Computed values

When a silicon substitutional on aluminum (SiAl) in In2AlPSb2 in I-4m2, no. 119 (1 in 5) is calculated with r²SCAN (remark: doubtful), the substitutional energy is 1.5 eV.
We ran MS-PBEl on a tungsten substitutional on molybdenum (WMo) in TaNbMoCr in F-43m, no. 216 (1 in 8) (remark: doubtful: it includes the strain energy of another functional's geometry) and found that its substitutional energy is 0.2 eV.
When Y substituting for Sr in Sr2TiAlO6 in Fm-3m (1 in 8) is calculated with r2SCAN+SOC (remark: doubtful: it includes the strain energy of another functional's geometry), the substitutional energy is -3.1 eV.
We ran r²SCAN on W substituting for La (site 1 of 2) in cubic La2O3 in Ia-3 (1 in 16) and found that its substitutional energy is 7.0 eV.
We ran GGA-PBEsol on a manganese substitutional on titanium (MnTi) in Heusler TiCo2Al in Fm-3m, no. 225 (1 in 8) and found that its substitutional energy is 1.2 eV.
When a bromine substitutional on chlorine (BrCl) (site 4 of 4) in W2NCl8 in P-1, no. 2 (1 in 24) is calculated with N12 (remark: doubtful: it includes the strain energy of another functional's geometry), the substitutional energy is 0.4 eV.
We ran optB88-vdW on N substituting for C in MgTi2C in R-3m (1 in 7) (remark: doubtful: it includes the strain energy of another functional's geometry) and found that its substitutional energy is -2.1 eV.
When a cadmium substitutional on silicon (CdSi) in Mn5Si3-type Y5Si3 (1 in 18) is calculated with PET-MAD-S 1.6 (machine-learned potential), the substitutional energy is 1.7 eV.
When Pd substituting for Zr in ZrNi2Si2 in I4/mmm (1 in 5) is calculated with HSE, the substitutional energy is 3.0 eV.
We ran HSE on a sulfur substitutional on chlorine (SCl) in Cs2AgInCl6 in I4/mmm, no. 139 (1 in 18) and found that its substitutional energy is 3.1 eV.
We ran r²SCAN on an antimony substitutional on selenium (SbSe) (next to 3 Mn and 1 Ti) in Mn2TiSe4 in P1, no. 1 (1 in 20) and found that its substitutional energy is 1.9 eV.
We ran PET-OMat-S (machine-learned potential) on I substituting for Se (3-fold site) in Mo3Se4 in R-3 (1 in 16) and found that its substitutional energy is 0.1 eV.
When a nitrogen substitutional on oxygen (NO) (site 1 of 2) in CdBi2PbO6 in R3, no. 146 (1 in 24) is calculated with WC (remark: doubtful: it includes the strain energy of another functional's geometry), the substitutional energy is 4.9 eV.
When a tin substitutional on germanium (SnGe) (site 2 of 3) in ordered Si0.5Ge0.5 in C2, no. 5 (1 in 15) is calculated with vdW-DF-cx (remark: doubtful: it includes the strain energy of another functional's geometry), the substitutional energy is 0.3 eV.
We ran r²SCAN on a tellurium substitutional on calcium (Te_Ca) (site 2 of 2) in Ca3V2O8 in C2/m, no. 12 (1 in 12) and found that its substitutional energy is 7.9 eV.
When In substituting for Ga in Sr6RhGa2 in P31m (1 in 6) is calculated with HSE, the substitutional energy is -0.3 eV.
We ran GGA-PBEsol on Ga substituting for Sn in Au4In2SnSb in I4/mmm (1 in 4) (remark: doubtful) and found that its substitutional energy is 0.0 eV.
When Ga substituting for Hg in Ba2Hg in I4/mmm (1 in 9) is calculated with HSE, the substitutional energy is 0.3 eV.
When an aluminum substitutional on beryllium (AlBe) in BeZn3Te4 in P3m1, no. 156 (1 in 4) is calculated with SevenNet-0 (machine-learned potential), the substitutional energy is -0.5 eV.
When an indium substitutional on calcium (InCa) in orthorhombic CaTiO3 (1 in 8) is calculated with DFT-LDA (remark: doubtful: it includes the strain energy of another functional's geometry), the substitutional energy is 5.0 eV.
We ran optPBE-vdW on a nickel substitutional on cobalt (NiCo) in full-Heusler MnCo2Sn (1 in 16) (remark: doubtful: it includes the strain energy of another functional's geometry) and found that its substitutional energy is -0.1 eV.
When a bismuth substitutional on selenium (BiSe) (site 3 of 3) in ordered InSe0.75S0.25 in P6_3mc, no. 186 (1 in 18) is calculated with HSE06+D3(BJ), the substitutional energy is 2.6 eV.
When N substituting for S in Y2TeS in P63/mmc (1 in 8) is calculated with MS-B86bl (remark: doubtful: it includes the strain energy of another functional's geometry), the substitutional energy is 1.4 eV.
When a gold substitutional on indium (AuIn) in beta-InSe (1 in 16) is calculated with PBEsol+D3 (remark: doubtful: it includes the strain energy of another functional's geometry), the substitutional energy is 1.8 eV.